{"formula": "bixbyite lanthanum(III) oxide", "case": "Ru in an interstitial position (Ru_i)", "xc": "DFT (r2SCAN)", "remark": "the spin is unsure; a lower state may be missing", "on-site magnetic moment of Ru in the +5 charge state, integrated over the PAW sphere [μ_B]": 1.94, "on-site magnetic moment of Ru in the +4 charge state, integrated over the PAW sphere [μ_B]": 1.42, "on-site magnetic moment of Ru in the +3 charge state, integrated over the PAW sphere [μ_B]": 0.83, "on-site magnetic moment of Ru in the +1 charge state, integrated over the PAW sphere [μ_B]": 0.86}